Calculated properties

Formula	Space group	Case	Method	Remark	Formation energy [eV]
LiBO2	I-42d	neutral O interstitial, 32-atom cell, from the pure elements	SevenNet-0+D3(BJ) (machine-learned potential)	-	2.58
Ga₄P₂AsSb	R3m	neutral Ga-site vacancy (next to 3 P and 1 Sb), 32-atom supercell, referenced to the pure elements	LDA	doubtful: it includes the strain energy of another functional's geometry	3.18
ZrTaC2	R-3m	neutral Ta vacancy, 28-atom cell, from the pure elements	GGA-PBEsol	-	6.89
2H-ZnSe	-	neutral Cu in an interstitial position, Se-rich environment, 36 atoms per supercell	GGA-PBE	-	2.51
Sn₂Pt₂SSe₇	P3m1	neutral Pt-site vacancy (next to 3 S and 3 Se), 36-atom supercell, referenced to the pure elements	PET-MAD-S 1.6 (machine-learned potential)	doubtful: it includes the strain energy of another functional's geometry	4.02
SnPt₂Se₆	R3̄	neutral Sn-on-Se antisite defect, 36-atom supercell, referenced to the pure elements	PET-MAD-S 1.6 (machine-learned potential)	doubtful: it includes the strain energy of another functional's geometry	0.63
TaZrCu	I4mm	neutral Ta-on-Zr antisite defect, 27-atom supercell, referenced to the pure elements	PET-OMat-S (machine-learned potential)	-	0.34
Mg₄Zn₃O₇	C2/m	neutral O-site vacancy (site 4 of 4), 56-atom supercell, referenced to the pure elements	r²SCAN	-	5.69
Si₂CGe	R3m	neutral C-on-Ge antisite defect, +0.5% biaxial epitaxial strain on (0001) (ordered-phase indexing), 28-atom simulation cell, elemental phases as reference	LDA	doubtful: it includes the strain energy of another functional's geometry	-0.18
Ba₂ScTaO₆	P4/mmm	neutral Sc-on-Ba antisite defect, 30-atom supercell, referenced to the pure elements	MACE-MPA-0 (machine-learned potential)	-	-0.08
ordered Ge₀.₇₅Si₀.₂₅	P3m1	neutral Ge-site vacancy (site 9 of 9), Si-rich environment, 36 atoms per supercell	PET-OMat-S (machine-learned potential)	-	2.46
Ga₂AlN₂As	P3m1	neutral As-site vacancy, 24-atom supercell, referenced to the pure elements	GGA-PBE	doubtful: it includes the strain energy of another functional's geometry	-1.70